DFT results

r²SCAN+rVV10 gives ordered K₂AuSb₀.₅As₀.₅ (Amm2, No. 38) a calculated least direct gap of 1.25 eV and a calculated band gap with spin-orbit coupling of 1.10 eV.
r²SCAN+rVV10 predicts that HgNa₂SI₂ (Cmcm, No. 63) has a calculated least direct gap of 3.42 eV and a calculated band gap with spin-orbit coupling of 3.16 eV.
HSE06 hybrid DFT predicts that DyRbGeBr₆ (P312, No. 149) (remark: 4f levels left out) has a calculated least direct gap of 4.35 eV.
HSE06 hybrid DFT predicts that PtCs₂As₂S₆ (P3̄, No. 147) has a calculated least direct gap of 2.12 eV, a calculated band gap with spin-orbit coupling of 1.62 eV and a calculated least direct gap with spin-orbit coupling of 2.17 eV.
HSE06 hybrid DFT gives MgMn₂Fe₂P₄O₁₆ (Pm, No. 6) a calculated least direct gap of 0.21 eV.
HSE06 hybrid DFT predicts that RbLi₂VSe₄ (rubidium lithium vanadium selenide) (I4̄2m, No. 121) has a calculated least direct gap of 1.84 eV and a calculated band gap with spin-orbit coupling of 1.78 eV.
HSE06 hybrid DFT gives MgTlBr₂Cl (P4/mmm, No. 123) a calculated least direct gap of 4.41 eV, a calculated band gap with spin-orbit coupling of 4.00 eV and a calculated least direct gap with spin-orbit coupling of 4.05 eV.
HSE06 hybrid DFT predicts that C12H10Br2FeN2O6 (P21/c) has a calculated least direct gap of 2.25 eV.